DFT results

WC predicts that Ru3Pt2NiAl2 in P4/mmm has a mean density of states in a window of roughly ±0.2 eV centred on EF of 0.926 states/eV per atom.

DFT-PBEsol predicts that TiTaCo in Fmmm (biaxially strained by +3% in the (010) plane) has a mean density of states in a window of roughly ±0.2 eV centred on EF of 1.163 states/eV per atom, a strain-induced change in total energy of 19.30 meV per atom and a mean biaxial stress (tension positive) of 7.069 GPa.

DFT-r2SCAN gives CrSO₆ in P4/mmm a mean density of states in a window of roughly ±0.2 eV centred on EF of 0.293 states/eV per atom, a degree of spin polarisation around EF of -1.72 % and a max. atomic spin moment ms of 1.338 μ_B.

revTPSS predicts that ScH₃ in R-3c (at 10 GPa) has a mean density of states in a window of roughly ±0.2 eV centred on EF of 0.043 states/eV per atom.

OFR2 predicts that CuAuSn in I4/mmm has a mean density of states in a window of roughly ±0.2 eV centred on EF of 0.301 states/eV per atom.

PBEsol+SOC predicts that L21 Co₂FeSi (shear strain of +3.6% between the [001] and [110] directions) (remark: doubtful: the average over energy may be far from the value at the Fermi level itself, and can even change the other way) has a mean density of states in a window of roughly ±0.2 eV centred on EF of 1.174 states/eV per atom.

LAK predicts that La3YBiSb3 in Amm2 has a mean density of states in a window of roughly ±0.2 eV centred on EF of 0.093 states/eV per atom.

mBEEF predicts that TiNbMoAl2 in P-1 has a mean density of states in a window of roughly ±0.2 eV centred on EF of 0.704 states/eV per atom.

DFT-HSE06 predicts that ZrTiSi₃ in Cmmm has a mean density of states in a window of roughly ±0.2 eV centred on EF of 0.378 states/eV per atom.

TASK predicts that TiMoZrS₃Se₃ in R3 has a mean density of states in a window of roughly ±0.2 eV centred on EF of 0.307 states/eV per atom, a degree of spin polarisation around EF of 98.18 % and a max. atomic spin moment ms of 1.839 μ_B.

MGGAC gives Zr₂AuGa₃ in R-3m ((11-20) plane strained biaxially by +2.4%, remaining dimensions unchanged) a mean density of states in a window of roughly ±0.2 eV centred on EF of 0.515 states/eV per atom.

DFT-r2SCAN predicts that Nb₃Zr₃VBi₂ in P-62m has a mean density of states in a window of roughly ±0.2 eV centred on EF of 0.996 states/eV per atom.

DFT-HSE06 gives SnGe₃ in P-4m2 a mean density of states in a window of roughly ±0.2 eV centred on EF of 0.010 states/eV per atom.

DFT-PBEsol predicts that NiGaSe2 in P-4m2 (at 1.5 GPa) has a mean density of states in a window of roughly ±0.2 eV centred on EF of 0.626 states/eV per atom and a mean Fermi speed of 3.170 10⁵ m/s.

DFT-r2SCAN gives TaNi6Ga in P4/mmm a mean density of states in a window of roughly ±0.2 eV centred on EF of 0.232 states/eV per atom.

WC predicts that Pd₄Ag₂ZnCd in P4/mmm has a mean density of states in a window of roughly ±0.2 eV centred on EF of 0.260 states/eV per atom.